Calculated properties

Task: estimate the r²SCAN with spin–orbit coupling result for p-type transport in LaInWO6 [P-31c] (remark: The holes are so heavy that they may hop rather than move in bands, which the calculation assumes).
Answer: thermoelectric power at 300 K and a carrier density of 1e+18 cm⁻³ 750 μV/K, thermoelectric power at 300 K and a carrier density of 1e+19 cm⁻³ 552 μV/K, thermoelectric power at 300 K and a carrier density of 1e+20 cm⁻³ 355 μV/K and thermoelectric power at 300 K and a carrier density of 1e+21 cm⁻³ 168 μV/K

Task: estimate the DFT-r2SCAN result for Hf2Ga [I4/mcm].
Answer: plasma frequency along the a axis 3.5 eV and Drude plasma energy ħω_p in the c direction 5.4 eV

Q: What does r²SCAN+rVV10 give for monoclinic vanadium ditelluride [C2/m]?
A: The electronic density of states N(EF) with SO coupling is 0.55 per eV per atom.

Task: estimate the r²SCAN+rVV10 and r²SCAN result for HfZrSeS5 [Pm].
Answer: highest thickness-shear piezoelectric coupling K² 0.4 %, largest effective transverse piezoelectric coefficient of a clamped film 0.12 C/m2 and max. energy harvesting FoM 0.12 GPa